{"compound": "amorphous InGaZnO4 of low density (5.24 g/cm³)", "system": "O atom (bonded to 2 Ga and 1 Zn; 3.70 Å from the defect) at interstitial H (charge -1; as a hydroxyl; nearest metals Ga at 2.5 Å, In at 2.6 Å, Zn at 2.8 Å, In at 3.0 Å and In at 3.1 Å)", "method": "r2SCAN meta-GGA", "remark": "such values missed their lab check; a learned potential made the glass; metals trap two of the electrons, and in HSE06 such forms are almost never as stable as charge +1", "¹⁷O QCC (C_Q) [MHz]": 5.08, "η_Q": 0.65}